Simulation summary

GaPt2La2As [Imm2, orthorhombic]; GGA-PBEsol; formation energy from the elements: -1.14 eV atom⁻¹
W2MoNbS4Se4 [P-6m2, hexagonal]; MACE-MPA-0 (machine-learned potential) (remark: doubtful: it includes the strain energy of another functional's geometry); formation energy from the elements: -0.71 eV atom⁻¹
MnK2PI [Ima2, orthorhombic]; GGA-PBE (remark: not the ground state); formation energy from the elements: -0.57 eV atom⁻¹
Bi2Cu2AgNi3 [Pmm2, orthorhombic]; revPBE; formation energy from the elements: 0.27 eV atom⁻¹